Computed values

| crystal | space group | system | experiment | theory | result |
|---|---|---|---|---|---|
| BiSbSeTe2 | Cm, no. 8 | - | - | r2SCAN+D3(BJ) | lattice parameter a 7.362 Å; lattice constant b 4.250 Å; c-axis length 20.46 Å |
| Ga3Li | R-3m, no. 166 | neutral hydrogen in an interstitial position, (111)-oriented, in-plane biaxial strain of -1.6%, supercell size 36 atoms | - | DFT (PBE) | density of states N(E) averaged over approximately E_F ± 0.4 eV 0.328 states/eV per atom |
| GaAl2As3 | C2/m | - | - | DFT (PBEsol) | lattice parameter a 6.439 Å; lattice constant b 11.27 Å; c-axis length 3.732 Å |
| Zn2PI | P3m1, no. 156 | - | - | DFT-LDA | average volume per atom 24 Å³/atom |
| rock-salt NbC (001) surface | - | 9.0 Å slab | NbC (Fm-3m): mean surface energy 2.35 J/m² | DFT (PBE) | surface energy per unit area 1.4 J/m^2 |
| Pb3S2Se | P-1 | neutral S vacancy (site 1 of 3), 36-atom cell | - | DFT-LDA | computed E_LUMO − E_HOMO 0.127 eV |
| Ge2SiC (100) surface | Pmn21, no. 31 | 4.6 Å slab | - | DFT (PBEsol) | computed E_g 0.0 eV |
| TaIrO4 | Pmn21 | La substituting for Ta, 1 in 4 | - | DFT (PBEsol) | lattice parameter a 3.208 Å; lattice constant b 9.449 Å; c-axis length 4.684 Å; average distance from the impurity site to the 6 nearest atoms 2.347 Å; relative change in volume per atom 5.663 % |
| AuAgI2 | R3m, no. 160 | - | - | DFT (PBEsol) | lattice parameter a 4.542 Å; c-axis length 22.09 Å; ρ_calc 7.050 g/cc; avg. NN distance r_NN 2.769 Å; minimum interatomic distance 2.751 Å |
| galena (PbS) | Fm-3m | (001) surface, 14.7 Å film | bulk PbS (Fm-3m): band gap 0.41 eV (bulk) | HSE06@PBE | computed E_g 1.1 eV |
| ScGaO3 | R3c, no. 161 | - | - | DFT (PBEsol) | formation enthalpy -2.7 eV atom⁻¹ |
| TiN | - | (11-20)-oriented slab, ~7 Å thick, outermost Ti replaced by Mo | - | LDA (VWN) | density of states N(E) averaged over approximately E_F ± 0.2 eV 0.676 states/eV per atom |